DFT results

[r²SCAN+rVV10 with HSE06 band edges] rhombohedral MgCd4S5 (R3m), missing Cd atom (v_Cd), Wyckoff site 3a, x = 0, y = 0, z = 0.8 (remark: further charges may be stable): unpaired electron count at charge +2 = 0.00, unpaired electron count at charge 0 = 0.00, unpaired electron count at charge -1 = 1, unpaired electron count at charge -2 = 0.00
[HSE06] Mg4Te3S (Pmn21), (100) surface, ending in Mg2TeS over Mg, from the bulk band edges: valence band maximum below the vacuum level = 6.26 eV
[r²SCAN with HSE06 band edges] orthorhombic Ca2Si, Pr substituting for Ca (Pr_Ca), 4c site at fractional coordinates (0.15, 0.25, 0.58), growth optimized for forming this defect (remark: further charges may be stable): ΔHf (EF = E_VBM + Eg/2) = 0.16 eV
[r²SCAN+rVV10] Ba3Bi2Se6 (C2/m), (001) surface, ending in half a plane of Se over Bi, from the bulk band edges: valence band maximum below the vacuum level = 5.31 eV